Within HSE06 on r²SCAN geometries, an O atom (bonded to 2 In and 1 Ga; to 3 In and 1 Ga without the defect; 3.62 Å from the defect) at an O vacancy (charge +2; the missing O was bonded to 1 In, 1 Ga and 1 Zn; nearest metals Zn at 2.1 Å, In at 2.5 Å, Ga at 3.0 Å, Ga at 3.1 Å and Ga at 3.5 Å) in non-crystalline InGaZnO<sub>4</sub> formed by cooling at 270 kelvin per picosecond (remark: such values missed their lab check; a learned potential made the glass) is found to have a quadrupole coupling C_Q of ¹⁷O of 4.32 MHz.